[r2SCAN+D3(BJ)] Ca1 Ge1 Mg1 (#129), germanium-site antimony (Sb_Ge), sublattice concentration 1/8: substitution energy = -0.17 eV
[GAM] Ir1 Sn2 (#225), tin-site palladium (Pd_Sn), sublattice concentration 1/16: substitution energy = 0.66 eV
[MACE-MPA-0 (machine-learned potential)] MgBeSi2P4 (I-4), Sb substituting for Si (site 2 of 2), 1 in 10: substitution energy = 1.05 eV
[DFT-LDA] Ca2Ga2O5 (Ima2), C substituting for O (4-fold site), 1 in 20 (remark: doubtful: it includes the strain energy of another functional's geometry): substitution energy = 9.10 eV
[r2SCAN meta-GGA] chalcopyrite CuGaTe2, gallium-site bismuth (Bi_Ga), sublattice concentration 1/8: substitution energy = 1.60 eV
[r2SCAN meta-GGA] Ge2 Ni1 Si2 Ti3 (#6), titanium-site vanadium (6-fold site), sublattice concentration 1/12: substitution energy = 0.51 eV
[r2SCAN+SOC] NbRh (P4/mmm), Cu substituting for Rh, 1 in 16 (remark: doubtful: it includes the strain energy of another functional's geometry): substitution energy = 0.95 eV
[DFT (PBEsol)] As2 Ba2 Ca2 O1 (#139), arsenic-site sulfur (S_As), sublattice concentration 1/10: substitution energy = -1.01 eV
[SOGGA] ordered CsMg0.5Cd0.5P (#115), cadmium-site antimony (Sb_Cd), sublattice concentration 1/8: substitution energy = 1.81 eV
[PET-OMAD-S (machine-learned potential)] Ba1 O6 W2 (#12), barium-site cesium (Cs_Ba), sublattice concentration 1/4: substitution energy = 3.34 eV
[r2SCAN+rVV10+SOC] Ni1 Sn1 Y1 (#157), tin-site arsenic (As_Sn), sublattice concentration 1/9 (remark: doubtful: it includes the strain energy of another functional's geometry): substitution energy = -0.32 eV
[r2SCAN+D3(BJ)] AgHg2BSe4 (I-4), Mg substituting for Ag, 1 in 4 (remark: doubtful: it includes the strain energy of another functional's geometry): substitution energy = -1.83 eV
[HSE06+D3(BJ)] LiO8 (P-1), K substituting for Li, 1 in 4 (remark: doubtful: the cells may differ in a second way, such as a distortion that only some of them made, so their differences needn't come from the stated change): substitution energy = -1.40 eV
[PET-MAD-S 1.6 (machine-learned potential)] B1 Pt1 (#166), boron-site chlorine (Cl_B), sublattice concentration 1/14: substitution energy = 3.46 eV
[MS-B86bl] Ge1 Mg2 O4 (#141), magnesium-site titanium (Ti_Mg), sublattice concentration 1/8 (remark: doubtful: it includes the strain energy of another functional's geometry): substitution energy = 1.46 eV
[DFT (PBEsol)] Hf5 Si3 (#193), hafnium-site calcium (Ca_Hf) (15-fold site), sublattice concentration 1/20: substitution energy = 1.33 eV
[SOGGA] ordered Mg0.2Hg0.6Zn0.2Te (#8), tellurium-site selenium (Se_Te) (site 3 of 5), sublattice concentration 1/15 (remark: doubtful: it includes the strain energy of another functional's geometry): substitution energy = -0.08 eV
[HSE06 hybrid DFT] zinc-blende BeS (F-43m), Co substituting for Be, 1 in 27 (remark: doubtful: it includes the strain energy of another functional's geometry): substitution energy = 0.85 eV
[PET-OMat-S (machine-learned potential)] Zr5Fe2Pd (I4/mcm), Ni substituting for Fe, 1 in 8: substitution energy = -0.49 eV
[PET-OMat-S (machine-learned potential)] ZrNi2Si2 (I4/mmm), Mg substituting for Ni, 1 in 10: substitution energy = 1.67 eV
[DFT-LDA] S1 Se1 W1 (#187), tungsten-site niobium (Nb_W) (next to 6 S), sublattice concentration 1/8 (remark: doubtful: it includes the strain energy of another functional's geometry): substitution energy = -1.06 eV
[DFT-LDA] Al2 Mg1 Se4 (#121), selenium-site antimony (Sb_Se), sublattice concentration 1/20 (remark: doubtful: it includes the strain energy of another functional's geometry): substitution energy = 2.50 eV
[PET-OMAD-S (machine-learned potential)] Ir1 Sn1 Sr1 Zn1 (#160), tin-site indium (In_Sn), sublattice concentration 1/8: substitution energy = 0.41 eV
[HSE06 hybrid DFT] Mg1 Ni8 Sc3 (#8), nickel-site copper (Cu_Ni) (site 1 of 4), sublattice concentration 1/24: substitution energy = 0.22 eV